At the r²SCAN level, Ni₆GeSb (No. 187) shows a density of 9.60 g/cm³, an energy above competing phases of 57 meV/atom, a cohesive energy of 4.42 eV/atom and a states at Fermi level of 0.51 per eV per atom.

According to r2SCAN+D4, PtSeS (No. 156) has a shear modulus of 31 GPa and a Young's modulus of 76 GPa.

At the the Wannier-Mott model (on r2SCAN's masses and permittivity) level, FeAsS (P21/c) (remark: by the Wannier-Mott model) shows a calculated binding energy of the exciton that the optical gap counts of 0.05 eV.

According to r²SCAN, the (001) face of Sc₄HfN₅ (No. 139) has a work function of 2.51 eV.

According to r²SCAN, LuAlO₃ perovskite has a lattice thermal conductivity in its best direction at 300 K by the Boltzmann equation in r2SCAN of 11.58 W/(m K).

According to r2SCAN, for the best-conducting or the mean polarisation, Ni2ZnSi2 (P-3m1) (remark: above a zero of ε1 at 1.24 eV that is too damped to count) has an energy of the lowest plasmon for the best-conducting or the mean polarisation of 18.80 eV.

According to a thermal average over PBEsol's bands (fitted to HSE06's), cadmoindite (CdIn₂S₄) has an electrons' conductivity mass on HSE06's bands of 0.154 mₑ.

At the r²SCAN level, chrysoberyl (BeAl₂O₄) shows an energy of formation of -3.23 eV per atom. In the lab, it shows a formation enthalpy of -2300.8 kJ/mol (chrysoberyl, 298 K).